Calculated properties

Calculations on rhombohedral La4Ti3O12 (space group R-3) (temperature: 300 K) with r²SCAN yield a κ_L,a of 2.9 W/mK, a b-direction phonon thermal conductivity k_ph of 2.9 W/mK and a c-axis lattice thermal conductivity of 2.6 W/mK. With HSE, we obtain for orthorhombic BaH2TeO2F4 (space group Pmn21) an electronic part of the relative permittivity (ε_el) of 2.60, a real part of the refractive index of 1.61, a birefringence magnitude of 0.063, a reflectance R (hν < E_g) of 0.055 and a clamped-ion polarisability of 11.3 Å³ per formula unit. With r²SCAN, we obtain for laurite (ruthenium disulfide) (temperature: 300 K) a frequency at which the normalised accumulated lattice thermal conductivity reaches 50% of 110 1/cm and a frequency at which the normalised accumulated lattice thermal conductivity reaches 90% of 279 1/cm. With r2SCAN + spin-orbit coupling, we obtain for tetragonal MgHgCd2S4 (space group I-42m) an undoped electrical conductivity over relaxation time at 900 K of 0.00029 ×10¹⁸ per Ω m s.